## α-quartz SiO2 [P3221], F on O's site next to Hf on Si's site, net spin 1 μB at charge 0 and 0 μB at charge -1, in a metastable form at charge 0
HISS results
remark: one charge is never the lowest (negative U); it has rearranged away from the named sites; one vibration describes it poorly; such values missed their lab check
S_HR in charge state 0, from the geometry of charge state -1: 48
effective phonon energy ħΩ in charge state 0, along the 0/-1 configuration coordinate: 38 meV
S_HR in charge state -1, from the geometry of charge state 0: 150
effective phonon energy ħΩ in charge state -1, along the 0/-1 configuration coordinate: 20 meV
free-to-bound emission linewidth at 0 K (hole capture in charge state -1): 0.54 eV